First-principles data

Q: What does ωB97M-V//ωB97X-D3(BJ) give for the gas-phase electron-impact dissociative ionization e + SnH₃F → SnH₃⁺ + F + 2e (remark: not checked against measurements)?
A: The reaction threshold energy from thermochemistry at 0 K is 12.57 eV.

Task: estimate the r²SCAN-D4//ωB97X-D3(BJ) result for the gas-phase ion-pair formation e⁻ + SnMe3(NEt2) → SnMe2(NEt2)⁺ + CH3⁻ + e⁻ (remark: not checked against measurements).
Answer: reaction threshold energy from thermochemistry at 0 K 8.60 eV

Task: estimate the CCSD(T)//ωB97X-D3(BJ) result for the gas-phase electron-impact dissociative ionization e + YF₃ → YF₂⁺ + F + 2e (remark: not checked against measurements).
Answer: reaction threshold energy from thermochemistry at 0 K 13.20 eV

Q: What does B2GP-PLYP-D3(BJ)//ωB97X-D3(BJ) give for dissociative electron ionisation of an isolated P₂H₄ molecule giving neutral PH₂PH, H⁺ and 2 outgoing electrons (parent molecule: diphosphane) (remark: not checked against measurements)?
A: The reaction threshold energy from thermochemistry at 0 K is 16.81 eV.

Task: estimate the PBE0-D3(BJ)//ωB97X-D3(BJ) result for dissociative electron ionisation of an isolated W(O)H₂ molecule giving neutral W(O)H, H⁺ and 2 outgoing electrons (remark: not checked against measurements).
Answer: reaction threshold energy from thermochemistry at 0 K 16.85 eV

Q: What does ωB97M-V//ωB97X-D3(BJ) give for the gas-phase dissociative ionization e⁻ + InMe(OEt) → InMe + OEt⁺ (rearranged) + 2 e⁻ (remark: not checked against measurements)?
A: The reaction threshold energy from thermochemistry at 0 K is 8.05 eV.

Q: What does PBE0-D3(BJ)//ωB97X-D3(BJ) give for ion-pair production in the gas phase (e + TeHI → TeI⁺ + H⁻ + e) (remark: not checked against measurements)?
A: The reaction threshold energy from thermochemistry at 0 K is 10.23 eV.

Task: estimate the ωB97M-V//ωB97X-D3(BJ) result for electron-impact ion-pair formation from gas-phase Zn(SH) giving Zn⁺ + SH⁻ (remark: not checked against measurements).
Answer: reaction threshold energy from thermochemistry at 0 K 8.38 eV

Q: What does ωB97M-V//ωB97X-D3(BJ) give for the gas-phase dissociative ionization e⁻ + Sr(C5Me5)2 → Sr(C5Me5)⁺ + C5Me5 + 2 e⁻ (remark: not checked against measurements)?
A: The reaction threshold energy from thermochemistry at 0 K is 8.04 eV.

Q: What does B2GP-PLYP-D3(BJ)//ωB97X-D3(BJ) give for the gas-phase dissociative ionization e⁻ + SiBr2I → SiBrI⁺ + Br + 2 e⁻ (remark: not checked against measurements)?
A: The reaction threshold energy from thermochemistry at 0 K is 11.10 eV.

Task: estimate the PBE0-D3(BJ)//ωB97X-D3(BJ) result for the gas-phase ion-pair formation e⁻ + RuMeF3 → RuMeF2⁺ + F⁻ + e⁻ (remark: not checked against measurements; a ground state's spin is unsure).
Answer: reaction threshold energy from thermochemistry at 0 K 9.53 eV

Task: estimate the r²SCAN-D4//ωB97X-D3(BJ) result for the gas-phase dissociative ionization e⁻ + SiMe3(SMe) → SiMe2(SMe) + CH3⁺ + 2 e⁻ (remark: not checked against measurements).
Answer: reaction threshold energy from thermochemistry at 0 K 13.67 eV

Task: estimate the r²SCAN-D4//ωB97X-D3(BJ) result for the gas-phase dissociative electron attachment e⁻ + GaH2(SMe) → GaH(SMe) + H⁻ (remark: not checked against measurements).
Answer: reaction threshold energy from thermochemistry at 0 K 2.58 eV

Task: estimate the ωB97M-V//ωB97X-D3(BJ) result for the gas-phase dissociative ionization e⁻ + MoO2(NMe2) → MoO2 + NMe2⁺ + 2 e⁻ (remark: not checked against measurements; a ground state's spin is unsure; the ion is taken intact, though it has a lower isomer).
Answer: reaction threshold energy from thermochemistry at 0 K 12.64 eV

Q: What does ωB97M-V//ωB97X-D3(BJ) give for the gas-phase dissociative ionization e⁻ + AuMe(PF3) → AuMe + PF3⁺ + 2 e⁻ (remark: not checked against measurements)?
A: The reaction threshold energy from thermochemistry at 0 K is 12.84 eV.

Q: What does B2GP-PLYP-D3(BJ)//ωB97X-D3(BJ) give for gas-phase dissociative attachment (e + GeO(OH) → OH⁻ + GeO) (remark: not checked against measurements)?
A: The reaction threshold energy from thermochemistry at 0 K is -0.37 eV.

Q: What does B2GP-PLYP-D3(BJ)//ωB97X-D3(BJ) give for the gas-phase dissociative ionization e⁻ + Si(tBu)F2 → Si(tBu)F + F⁺ + 2 e⁻ (remark: not checked against measurements)?
A: The reaction threshold energy from thermochemistry at 0 K is 22.63 eV.

Task: estimate the r²SCAN-D4//ωB97X-D3(BJ) result for gas-phase negative ion formation via e⁻ + RuHCl₃ → RuCl₃⁻ + H (remark: not checked against measurements; a ground state's spin is unsure).
Answer: reaction threshold energy from thermochemistry at 0 K -1.07 eV

Q: What does r²SCAN-D4//ωB97X-D3(BJ) give for the reaction Ru(PF₃)₃(g) + e⁻ → Ru(PF₃)₂⁻(g) + PF₃(g) (remark: not checked against measurements; a ground state's spin is unsure)?
A: The reaction threshold energy from thermochemistry at 0 K is -0.15 eV.

Q: What does B2GP-PLYP-D3(BJ)//ωB97X-D3(BJ) give for the gas-phase electron-impact dissociative ionization e + RuO₂Br → RuO₂⁺ + Br + 2e (remark: not checked against measurements)?
A: The reaction threshold energy from thermochemistry at 0 K is 13.07 eV.

Q: What does CCSD(T)//ωB97X-D3(BJ) give for the gas-phase dissociative ionization e⁻ + BCl2(NMe3) → BCl2⁺ + NMe3 + 2 e⁻ (remark: not checked against measurements)?
A: The reaction threshold energy from thermochemistry at 0 K is 8.86 eV.

Q: What does PBE0-D3(BJ)//ωB97X-D3(BJ) give for gas-phase dissociative attachment (e + ZnH(NH₂) → NH₂⁻ + ZnH) (remark: not checked against measurements)?
A: The reaction threshold energy from thermochemistry at 0 K is 2.93 eV.

Q: What does ωB97M-V//ωB97X-D3(BJ) give for the gas-phase dissociative ionization e⁻ + VO(NH2) → V(NH2)⁺ + O + 2 e⁻ (remark: not checked against measurements; unsure, as CCSD(T) disagrees)?
A: The reaction threshold energy from thermochemistry at 0 K is 12.64 eV.

Task: estimate the r²SCAN-D4//ωB97X-D3(BJ) result for gas-phase negative ion formation via e⁻ + MoFCl₂ → MoFCl⁻ + Cl (remark: not checked against measurements).
Answer: reaction threshold energy from thermochemistry at 0 K 2.26 eV

Task: estimate the B2GP-PLYP-D3(BJ)//ωB97X-D3(BJ) result for the gas-phase ion-pair formation e⁻ + TaCl4(StBu) → TaCl4⁻ + StBu⁺ (rearranged) + e⁻ (remark: not checked against measurements; a ground state's spin is unsure).
Answer: reaction threshold energy from thermochemistry at 0 K 7.58 eV

Task: estimate the PBE0-D3(BJ)//ωB97X-D3(BJ) result for the gas-phase dissociative ionization e⁻ + MoOBr2 → MoOBr⁺ + Br + 2 e⁻ (remark: not checked against measurements).
Answer: reaction threshold energy from thermochemistry at 0 K 12.01 eV

Task: estimate the B2GP-PLYP-D3(BJ)//ωB97X-D3(BJ) result for the gas-phase dissociative ionization e⁻ + SiCl3(OH) → SiCl2(OH) + Cl⁺ + 2 e⁻ (remark: not checked against measurements).
Answer: reaction threshold energy from thermochemistry at 0 K 17.61 eV

Task: estimate the B2GP-PLYP-D3(BJ)//ωB97X-D3(BJ) result for the gas-phase ion-pair formation e⁻ + ZnMe(NCO) → Zn(NCO)⁻ + CH3⁺ + e⁻ (remark: not checked against measurements).
Answer: reaction threshold energy from thermochemistry at 0 K 10.82 eV

Task: estimate the CCSD(T)//ωB97X-D3(BJ) result for the gas-phase ion-pair formation e⁻ + TiF(OH)3 → Ti(OH)3⁺ + F⁻ + e⁻ (remark: not checked against measurements).
Answer: reaction threshold energy from thermochemistry at 0 K 9.87 eV

Task: estimate the PBE0-D3(BJ)//ωB97X-D3(BJ) result for the gas-phase ion-pair formation e⁻ + dmap → (CH3)2NCH2CHO⁺ + CH3⁻ + e⁻ (parent molecule: 1-dimethylamino-2-propoxyl radical) (remark: not checked against measurements).
Answer: reaction threshold energy from thermochemistry at 0 K 8.38 eV

Task: estimate the PBE0-D3(BJ)//ωB97X-D3(BJ) result for dissociative electron ionisation of an isolated CFClI₂ molecule giving neutral CClI₂, F⁺ and 2 outgoing electrons.
Answer: reaction threshold energy from thermochemistry at 0 K 21.59 eV

Task: estimate the ωB97M-V//ωB97X-D3(BJ) result for the NH₂⁺ + GeCl(NH₂) + 2e⁻ fragmentation channel of gas-phase GeCl(NH₂)₂ under electron impact (remark: not checked against measurements).
Answer: reaction threshold energy from thermochemistry at 0 K 12.48 eV